Simulation summary

According to RPBE, iron at the copper position (FeCu) in CuAl2 (space group I4/mcm) (remark: not checked against measurements; it's magnetic in only some functionals) has a formation energy relative to that of Fe's most stable site (extreme Cu-rich limit, where a native defect costs no energy) of 0.00 eV, a formation energy relative to that of Fe's most stable site (extreme Al-rich limit, where a native defect costs no energy) of 0.00 eV and a formation energy relative to that of Fe's most stable site (chemical potentials midway between their two extremes) of 0.00 eV.
At the transition-state theory on CCSD(T)//PBE0-D3(BJ) level, the gas-phase reaction Sb(iBu)3 → SbH(iBu)2 + Me2C=CH2 (remark: not checked against measurements) shows a log10 of the high-pressure rate constant in s⁻¹ (200 °C) of -13.6, a log10 of the high-pressure rate constant in s⁻¹ (300 °C) of -8.8 and a log10 of the high-pressure rate constant in s⁻¹ (400 °C) of -5.4.
According to scalar-relativistic PBE0, an isolated pair of neutral Na and Cl atoms (lowest electronic state found, spin-unrestricted) (remark: unlike r2SCAN's) has a net number of unpaired spins (0.125 Å apart) of 2, a net number of unpaired spins (0.15 Å apart) of 2, a net number of unpaired spins (0.2 Å apart) of 2, a net number of unpaired spins (0.25 Å apart) of 2 and a net number of unpaired spins (0.3 Å apart) of 2.
At the GGA-PBEsol level, rutile TiO2 with 2 Al for Ti and 1 O vacancy in 8 formula units (lowest arrangement found, (101) film clamped to the lattice of IrO2, space group P1, the ideal rutile cell's axes, single domain at 0 K and fixed strain) (remark: the same calculation in r2SCAN+rVV10 missed its lab check; undoped rutile TiO2 comes out much too soft) shows a mean static permittivity of 46.5, a static permittivity normal to the film of 68.5, a static permittivity along a of 30.8, a static permittivity along b of 29.0 and a static permittivity along c of 79.5.
According to r²SCAN + harmonic transition-state theory, a regular Al-O bond near the interface of orthorhombic Hf0.5Zr0.5O2(100) on amorphous Al2O3 (1.1 Å into the amorphous Al2O3 from interface 1, total charge 0, reaction: Al-O + H2 → Al-H + H-O) (remark: one path at one site in one model; an end point may not be fully relaxed; only H's modes are counted; no tunnelling; not checked against measurements) has a kinetic isotope effect on the forward rate, hydrogen over deuterium (at 125 °C) of 1.3, a kinetic isotope effect on the forward rate, hydrogen over deuterium (at 400 °C) of 1.5, a kinetic isotope effect on the reverse rate, hydrogen over deuterium (at 125 °C) of 1.3 and a kinetic isotope effect on the reverse rate, hydrogen over deuterium (at 400 °C) of 1.3.
According to LAK on r²SCAN geometries, an O atom (bonded to 2 In, 1 Ga and 1 Zn; 3.71 Å from the defect) at interstitial H (charge +1; as a hydroxyl; nearest metals Zn at 2.6 Å, In at 2.6 Å, In at 2.7 Å, Ga at 3.4 Å and Ga at 3.4 Å) in amorphous InGaZnO4 (cooled at 270 K/ps) (remark: such values missed their lab check; a learned potential made the glass) has a quadrupole coupling C_Q of ¹⁷O of 3.01 MHz.
According to ωB97M-V/SMD//B3LYP-D4, the third intermediate in the aqueous cleavage of the Si-N bond of Si(NH2)3-NHSi(OH)3 (a cluster model of silicon nitride) by water (helped by H3PO4) (3 further explicit waters, etchant at 1 mol/L, associative path; at this point: adduct) has a Si-N Wiberg bond order (bond to the leaving group) of 0.83, an intrinsic atomic orbital charge on the central Si of 1.78 e, an intrinsic atomic orbital charge on the leaving N of -1.20 e and a Si-O Wiberg bond order (new bond) of 0.72.
According to HSE, a boron–nitrogen divacancy (VB–VN) in h-BN (space group P63/mmc) (at the measured lattice, charge -1, spin 1/2, about C2v symmetry, nucleus: N with 3 B at 1.44 to 1.50 Å, 2.48 Å from the atom with the most spin, mean of 2 alike) has a principal ¹⁴N hyperfine value (smallest in size) of 7.56 MHz, a principal ¹⁴N hyperfine value (middle in size) of 7.58 MHz, a principal ¹⁴N hyperfine value (largest in size) of 11.4 MHz and a core-polarization part of the isotropic ¹⁴N hyperfine coupling of -1.02 MHz.
At the HSE06 on r²SCAN geometries level, an O atom (bonded to 1 In, 1 Ga and 1 Zn at 1.92 to 2.04 Å) in amorphous InGaZnO_x (In/Ga/Zn molar ratio 2/1/2) (defect-free quenched configuration #2) (remark: such values missed their lab check; a learned potential made the glass) shows a quadrupole coupling C_Q of ¹⁷O of 3.09 MHz.
At the transition-state theory on r²SCAN+rVV10 level, the reaction Si2H6(g) → Si2H5* + H* (dissociative adsorption) at the two atoms of one dimer (bare Ge and bare Ge) on clean Si(001)-2×1 terminated by a monolayer of Ge (2.36 nm² surface cell) (remark: this method missed its lab check on barriers) shows a log10 of the rate of crossing the barrier in s⁻¹ (from the gas at 1 Torr, per free site, 400 °C) of 1.8, a log10 of the rate of crossing the barrier in s⁻¹ (from the gas at 1 Torr, per free site, 600 °C) of 1.8, a log10 of the rate of crossing the barrier in s⁻¹ (from the gas at 1 Torr, per free site, 800 °C) of 1.9, a log10 of the rate of crossing the barrier in s⁻¹ (from the gas at 1 Torr, per free site, 1000 °C) of 1.9, a log10 of the rate constant of crossing the barrier in s⁻¹ (from the adsorbed state, 400 °C) of 8.5 and a log10 of the rate constant of crossing the barrier in s⁻¹ (from the adsorbed state, 600 °C) of 9.3.
According to HSE, interstitial carbon (C_i) in GaAs (charge 0, spin 1, about Cs symmetry, nucleus: As with 4 Ga at 2.42 to 2.46 Å, 4.92 Å from the atom with the most spin, mean of 2 alike) (remark: the isotropic part lacks core polarization; in a test radical the isotropic part was over 25% off the all-electron value) has a principal ⁷⁵As hyperfine value (smallest in size) of 26.7 MHz, a principal ⁷⁵As hyperfine value (middle in size) of 27.8 MHz and a principal ⁷⁵As hyperfine value (largest in size) of 42.8 MHz.
According to r²SCAN, aluminum diffusing by the vacancy mechanism in WSi2 (space group I4/mmm) (on the Si sublattice, in a pair with one Si vacancy) has a Bader charge of Al (in the lowest state) of 2.00 e, a magnetic moment of Al (in the lowest state) of 0.0 μB, a relaxation volume (in the lowest state) of 0.0 Å³, a shortest Al-Si distance (in the lowest state) of 2.56 Å and a shortest Al-W distance (in the lowest state) of 2.60 Å.
According to harmonic transition-state theory on rev-vdW-DF2, the reaction CH3CCH* → CH3C* + CH* on Si-terminated Mo3Si(110) (remark: this method missed its lab check on barriers) has a log10 of the forward rate constant in s⁻¹ (200 °C) of 2.8, a log10 of the forward rate constant in s⁻¹ (300 °C) of 4.6, a log10 of the forward rate constant in s⁻¹ (400 °C) of 6.0, a log10 of the backward rate constant in s⁻¹ (300 °C, per site at unit coverages) of 7.7 and a log10 of the reaction probability per collision from the gas (300 °C) of 0.0.
At the r²SCAN+rVV10 level, the etch step H2O2(g) → H2O (near the surface, with no covalent bond to it) + O (on the site's own Ge and its neighbour Si), with the surface's Ge-Si (the named bond) parted (the first reaction of H2O2 near the Ge-Si dimer bond of (*Si)2(*SiH)GeH; Ge in place of the reacting Si atom) on (2×1) Si(100) with H on every dimer atom, one each (1.18 nm² surface cell) shows a zero-point correction to the activation barrier (from the adsorbed state) of -0.04 eV, a zero-point correction to the transition-state energy (relative to the separated reactants) of -0.01 eV, a zero-point correction to the adsorption energy before reaction of 0.03 eV and a zero-point correction to the reaction energy (from the separated reactants to the product) of 0.04 eV.
At the transition-state theory on r²SCAN+rVV10 level, the reaction Si-O + H2O → Si-OH + H-O of one molecule with one Si-O bond in amorphous Zn2SiO4 network (one representative site: d(Si–O) = 1.62 Å, attacked Si neighbors 4 O, leaving O neighbors 1 Si + 2 Zn, ∠Si–O–X = 120°, 141° from this bond) (remark: not checked against measurements; a learned potential made the glass; other bonds change too; the search is unsure in glasses with a metal; the highest of 2 saddles; rough, as the saddle's unstable mode wasn't resolved; the attacked bond doesn't fully break; no tunnelling or back reaction) shows a log10 of the rate per bond in s⁻¹ (in equilibrium with the gas at 1 bar, 400 °C) of -0.7 and a log10 of the rate per bond in s⁻¹ (in equilibrium with the gas at 1 bar, 900 °C) of 1.6.
According to optB88-vdW//rev-vdW-DF2, SiF(ads) on CoSi2(110) with Co/Si termination (remark: the same calculation in rev-vdW-DF2 missed its lab check) has a formation energy (against HF(g), SiH4(g) and H2(g)) of -1.84 eV.
At the r²SCAN level, an O atom (bonded to 4 Zn; 3.28 Å from the defect) at an O vacancy holding one H (charge +1; as H on metal; the missing O was bonded to 1 In and 4 Zn; nearest metals Zn at 1.8 Å, Zn at 2.2 Å, In at 2.2 Å, Zn at 2.6 Å and Zn at 2.7 Å) in amorphous In-Zn-O with In:Zn = 1:5 (remark: not checked against measurements; a learned potential made the glass; without the cell's charged background, about 0.2 eV higher per unit of positive charge; with the core hole its sign may differ) shows an initial-state O 1s binding-energy shift (relative to its element's mean in the defect-free film) of -0.33 eV and an initial-state O 1s binding-energy shift (relative to the same atom without the defect) of -0.18 eV.
According to PBEsol on r²SCAN+rVV10 geometries, an MFM capacitor at 0 V (ferroelectric: tetragonal P4mm PbTiO3 (001), both electrodes: V (001)) (ferroelectric thickness 17 cation layers, TiO2 terminal planes, bcc vanadium contacts strained to match the film, ideally abrupt interfaces, one domain) (remark: the same calculation in HSE06 missed its lab check; the electrode is strained by up to 7.9%; sensitive to the k-mesh; carriers spilled into the film in r2SCAN+rVV10, so barriers and fields reflect a pinned band edge, not the interface) has an electron barrier (interface that the polarization points away from) of -0.02 eV, an electron barrier (interface that the polarization points toward) of -0.33 eV, a hole barrier (interface that the polarization points away from) of 1.66 eV and a hole barrier (interface that the polarization points toward) of 1.97 eV.
According to r²SCAN with semicore states, an In atom (bonded to 6 O at 2.09 to 2.36 Å) in amorphous In-Ga-Zn oxide (In:Ga:Zn = 3:1:1) (defect-free, quenched sample 4) (remark: such values missed their lab check, which had only other elements; a learned potential made the glass) has a quadrupole coupling C_Q of ¹¹⁵In of -279 MHz.
At the r²SCAN on PBEsol geometries level, random substitution of tantalum by silicon in Ta2N (space group P-3m1) (5% of Ta sites, equivalent to 3.0 per 100 total lattice sites) (remark: many defects may have changed form on relaxing) shows a density of states at the Fermi level of 0.37 states/(eV atom).
At the CCSD(T)//ωB97X-D3(BJ) level, gaseous GeH3(OMe) (name: methoxygermane) (remark: not checked against measurements; the ion is at best metastable) shows an adiabatic electron affinity of -0.75 eV and an anion vertical detachment energy of 1.04 eV.
According to B3LYP-D4/C-PCM, the first intermediate in the aqueous cleavage of the Si-O bond of SiF3-OAs(OH)2 (a cluster model of arsenic-doped oxide) by OH⁻ (3 further explicit waters, etchant at 1 mol/L, associative path; at this point: adduct) has a Si-O distance (bond to the leaving group) of 1.666 Å.
At the ωB97X-D3(BJ) level, gaseous SiH2(SMe)⁺ (singlet, cation of: dihydrido(methanethiolato)silicon) shows a Si-H distance (center to ligand) of 1.466 Å, a Si-S distance of 2.002 Å, a H-Si-H angle of 122 degrees, a smallest H-Si-S angle of 117 degrees and a largest H-Si-S angle of 121 degrees.
According to r²SCAN, S substituting for Al at the coincidence interface of Al3Sc(111) with Si-terminated 3C-SiC(111) (substituting on the most compressed Al site, one solute atom per 1.16 nm², matched at 4:13 surface cells, rotated by 13.9°, SiC strained by 4.1% and 4.1%) (remark: not checked against measurements; an idealized interface, with no sites tried inside the SiC) has a segregation energy from a substitutional site in bulk Al3Sc (negative if bound) of -0.79 eV.